Computed values

Within an optimally tuned hybrid (PBE-based), MgAlSiN3 in P21 is found to have a computed lowest direct band gap minus fundamental band gap from the optimally tuned hybrid of 0.26 eV, an optimally tuned short-range exact-exchange fraction of 29.0 % and a position variance ⟨r²⟩ − ⟨r⟩² of the tuning Wannier function of 1.36 Å².
orthorhombic CeNiPd4As3 in Cmcm was studied in r2SCAN meta-GGA, where its mass per unit volume equals 9.01 g/cm^3, its E_coh equals 4.37 eV/atom and its D(EF) equals 0.55 per eV per atom.
orthorhombic DyPt2Si in Pnma was studied in r2SCAN meta-GGA, where its mass per unit volume equals 13.89 g/cm^3, its energy above the convex hull of competing phases equals -4 meV atom⁻¹ and its D(EF) equals 0.38 per eV per atom.
hexagonal NiOsSi in P-62m was studied in r2SCAN meta-GGA, where its volume equals 11.9 Å³/atom.
Within r2SCAN disordered spins, mean field, tetragonal FeTe in P4_2/mmc (transition: Néel) is found to have a Néel temperature in the mean-field approximation from disordered local moments of 182 K.
cubic LiCeMg4 in F-43m was studied in DFT (PBE), where its heat of formation equals 0.08 eV/atom.
orthorhombic LiZnVO4 in Cmcm was studied in HSE06 hybrid DFT, where its computed E_gap equals 4.49 eV.
MnSiB in Cmcm was studied in DFT (PBE), where its incompressibility equals 207 GPa.
Within r2SCAN meta-GGA, tetragonal Li5Ni2H13 in P4/m is found to have a net spin moment of 0.00 μ_B/atom.
tetragonal Li2CeSi2 in I4/mmm was studied in DFT (PBE), where its volume equals 18.7 Å³/atom.
When CaSnSiO5 (C2/c) is measured, the density is 4.3 g/cm³ (malayaite). CaSnSiO5 in C2/c was studied in r2SCAN meta-GGA, where its mass per unit volume equals 4.52 g/cm^3, its energy above the convex hull of competing phases equals -3 meV atom⁻¹ and its E_coh equals 5.78 eV/atom.
Within HSEsol, orthorhombic Cs2Ag2ZrSe4 in C222 is found to have a net spin moment of 0.00 μ_B/atom.
orthorhombic Rb2Zn3GeSb4 in C222 was studied in r2SCAN+rVV10, where its heat of formation equals -0.26 eV/atom.
monoclinic CaNpF6 in P2_1/m was studied in r2SCAN meta-GGA, where its volume equals 12.7 Å³/atom.
Within QSGW, orthorhombic Be(NH2)Br in C222_1 is found to have a smallest direct gap from quasiparticle self-consistent GW of 8.85 eV.
orthorhombic BiTeI in Pnma was studied in r2SCAN with spin-orbit coupling, where its VBM spin splitting (r2SCAN) equals 0.000 meV, its Rashba spin-orbit coupling strength at the top of the valence band in r2SCAN equals 0.00 eV Å, its conduction-band-edge spin splitting calculated with r²SCAN equals 0.000 meV, its CBM Rashba splitting parameter calculated with r²SCAN equals 0.00 eV Å and its valley splitting at the valence band maximum (r2SCAN) equals 0.000 meV.